At the r²SCAN level, YZr3N4 (R-3m) shows a magnetic moment of 0.00 μ_B/atom. According to r²SCAN+U, HfLi₂NiO₄ (P4₁22) has a modulus of elasticity in shear of 80 GPa and an elastic modulus of 198 GPa. At the r²SCAN level, Al₃GeP₂ (I4̄m2) shows an enthalpy of formation of -0.41 eV per atom. At the r²SCAN level, He at an interstitial site in MnNa₃O₄ (Pmn2₁) shows a ΔM_tot of the cell on adding one He atom of 0.00 μB. At the r²SCAN level, cubic Laves phase Ir₂La shows a computed E_gap of 0.00 eV. In experiments on it, the band gap is 0 eV (a metal, no gap). According to r²SCAN, the (112) facet of CoLa₂O₆Sc (P2₁/c) (NM calculation) has a γ_surf of 1.34 J/m^2. According to RPBE, RaZn7Sc16O32 (P-43m) (compare: mixture) has a RPBE equilibrium volume of 12.98 Å^3/atom and a RPBE formation energy of -2.767 eV per atom. At the r²SCAN level, the (121) surface of TaNb2B4 (Immm) shows a γ_surf of 2.76 J/m^2. At the r²SCAN level, Nb3Sn2B4 (Immm) shows a D_calc of 7.47 g cm⁻³, an energy relative to competing phases of 147 meV/atom, a cohesive energy (E_coh) of 6.12 eV per atom and a D(EF) of 0.38 per eV per atom. At the r²SCAN level, IrPt₂Ti (P4/mmm) shows a computed E_gap of 0.00 eV. At the GGA-PBEsol level, BCaIr (P4₂/mmc) shows a magnetic moment of 0.00 μ_B/atom. According to r²SCAN, AgAsO₄Sr (Cmcm) has a D_calc of 5.22 g cm⁻³, an energy relative to competing phases of 37 meV/atom and a cohesive energy (E_coh) of 4.51 eV per atom. At the r²SCAN level, Mn2Co2Al7 (C2/m) shows a D_calc of 4.61 g cm⁻³, an energy relative to competing phases of 78 meV/atom, a cohesive energy (E_coh) of 4.03 eV per atom and a D(EF) of 0.25 per eV per atom. According to r²SCAN, Sc8C3O6 (P-31m) has an enthalpy of formation of -2.58 eV per atom. According to r²SCAN, Ge₂Mo₃Si₁₀W₃ (Cmmm) has a computed E_gap of 0.00 eV. At the HSE level, STi (Pmmn) shows a computed E_gap of 0.00 eV. At the HSE level, O₂₂Ta₇Y₃ (P3̄1c) shows an enthalpy of formation of -3.20 eV per atom. At the r²SCAN+rVV10 level, Ag₂Pt (C2/m) shows a magnetic moment of 0.00 μ_B/atom. At the HSE level, NaS₃SiSr₃ (I4̄3m) shows a computed E_gap of 2.21 eV. According to HSE, AgAuGeRaS₄ (P2₁) has a computed E_gap of 2.07 eV. According to HSE, HfO₆V₂ (C2/m) (remark: the magnetic order is undecided) has a max. atomic moment of 0.72 μB, a magnetic polarization J of 0.00 T and an E(lowest non-FM order) − E(FM) of -1 meV per magnetic atom. According to r²SCAN, Al₂S₄Sn (I4) has a magnetic moment of 0.00 μ_B/atom. At the optB86b-vdW level, F₆NaNb (R3̄) shows a magnetic moment of 0.00 μ_B/atom. At the r²SCAN+U level, O₅SiW (P4/n) shows a volume per atom of 12.0 Å^3/atom.